DFT results

Compound, Symmetry, System, Theory, Calculated lowest direct band-gap energy E_dir [eV], experiment
NaTaN2, R-3m, "-2.4% biaxial strain in the (11-20) plane, other dimensions held", HSE06@PBE, 3.010, -
α-gallia, "R-3c, rhombohedral", -, PBE0@PBE, 5.325, smallest direct gap = 5.3 eV (α (corundum))